Simulation summary

When the dissociation of adsorbed CH2C(C)CH2 into adsorbed CH2C(C)CH and H on Ru(10-11) is calculated with r2SCAN+rVV10//rev-vdW-DF2 (remark: not checked against measurements), the ΔrE for separately adsorbed species is -0.22 eV.